Calculated properties

compound  system  theory  remark  result
Ru(0001)-(1×1)-H with H in all fcc hollows  C atom (in a molecule with no bond to the surface; bonded to N and 2 C) of intact adsorbed aniline, θ = 0.99 nm⁻²  r²SCAN ΔSCF on r²SCAN+rVV10 geometries  its lab check passed, but had no case like this; a charge-transfer final state, so the main line may lie higher  C 1s core-level binding energy relative to EF (calibrated against one experimental peak) 285.27 eV
uncovered, distorted (100) face of TaN in its cubic phase  C atom (bonded to 3 H and Pt; C-Pt 2.03 Å) of intact adsorbed Pt(MeCp)Me3, θ = 0.65 nm⁻²  r²SCAN ΔSCF on r²SCAN+rVV10 geometries  its lab check passed, but had no case like this; the thin slab distorts; the surface is metastable, as it has a lower form; partly dissociated, with a bond stretched by over 18%; the slab is probably too thin, so it may be 0.4 eV off  C 1s core-level binding energy relative to EF (calibrated against one experimental peak) 284.63 eV
OH-terminated m-HfO2(-111) (terminal OH: 2.3 nm⁻², bridging OH: 2.3 nm⁻²)  C atom (in C10H24N3W; bonded to N and 3 C; C-N 1.44 Å, C-C 1.53 to 1.54 Å) of the adsorbed product of the step O-H* + W(NtBu)2(NMe2)2 → O-W(NtBu)2(NMe2)* + HNMe2, θ = 0.76 nm⁻²  r²SCAN ΔSCF on r²SCAN+rVV10 geometries  its lab check passed, but had no case like this; the product may have lower forms  C 1s core ionization energy (relative to the vacuum level of the surface with no adsorbate, calibrated using one experimental peak) 291.20 eV
clean Cu(111)  C atom (bonded to H and 2 C, and to Cu of the surface; one of 2 alike) of intact adsorbed ScCp3, θ = 1.14 nm⁻²  RPBE ΔSCF on r²SCAN+rVV10 geometries  its lab check passed, but had no case like this; partly dissociated, with a bond stretched by over 18%  C 1s core-level binding energy relative to EF (calibrated against one experimental peak) 284.21 eV